Computed values

At the the study of doping limits (r2SCAN, against HSE06's band edges) level, Ca5Al2Si2N8 in Pbcn shows an n-type doping limit below the CBM of 1.25 eV and a VBM-referenced Fermi energy at the hole-doping limit of 0.99 eV. According to the study of doping limits (r2SCAN, against HSE06's band edges), tetragonal BeCu2SnTe4 in I-4, tetragonal has an n-type doping limit below the CBM of 0.28 eV, a VBM-referenced Fermi energy at the hole-doping limit of -0.15 eV and a doping limit (lesser of n-type and p-type) of -0.15 eV.